Simulation summary

Crystal  Case  Theory  Remark  Si–Cl distance in the transition state, breaking bond [Å]  Absolute value of the transition-state imaginary frequency, frozen slab [cm-1]  Bader charge on the adsorbate in the transition state (net) [e]  Zero-point vibrational energy correction to the forward reaction barrier [eV]
the reaction SiCl3OCH(CH3)2* → SiCl2OCH(CH3)2* + Cl* on Si/Ti-terminated Ti5Si3(0001)  -  rev-vdW-DF2  the program warned about an electronic state; an earlier saddle may be higher; further bonds break past the saddle  2.99  105  -1.39  -0.01
decomposition of SiCl₃I* into SiCl₂I* and Cl* over the Mo/Si-terminated (110) facet of MoSi₂ in its tetragonal phase  -  rev-vdW-DF2  the barrier may be too low, as DFT didn't follow the whole path  3.90  32  -1.01  0.00
splitting of surface-bound SiCl₂CH₂CHCH₂ into surface-bound SiClCH₂CHCH₂ and one chlorine adatom on the nickel/silicon-terminated (010) face of NiSi (b the shortest axis, c the longest)  -  rev-vdW-DF2  -  3.21  33  -1.63  -0.02
reaction SiCl4* → SiCl3* + Cl* on Si-terminated CoSi2(111) precovered with 2.7 Me-amd per nm²  1.49 nm² cell, Me-amd: N,N'-dimethylacetamidinate  rev-vdW-DF2  the layer has a lower arrangement that the search missed; the barrier may be too low, as DFT didn't follow the whole path  2.44  151  -0.79  -0.06
SiCl₄* → SiCl₃* + Cl* step on Co/Si-terminated CoSi(100) carrying 1.3 preadsorbed N,N'-diisopropylacetamidinate (iPr-amd) ligands per nm²  1.56 nm² cell, iPr-amd: N,N'-diisopropylacetamidinate  rev-vdW-DF2  DFT didn't follow the whole path  2.13  99  -0.34  -0.02